melt-quenched amorphous InGaZnO4 (quench rate 3 K/ps), O atom (bonded to 2 In, 1 Ga and 1 Zn; 3.57 Å from the defect) at an O vacancy holding one H (charge -1; as H on metal; the missing O was bonded to 3 In; nearest metals In at 1.9 Å, In at 1.9 Å, In at 2.0 Å, Zn at 2.9 Å and Ga at 3.5 Å) by LAK on r²SCAN geometries (remark: such values missed their lab check; a learned potential made the glass; metals trap two of the electrons, and in HSE06 such forms are almost never as stable as charge +1; includes a lasting rearrangement of the glass) => quadrupole coupling C_Q of ¹⁷O -2.47 MHz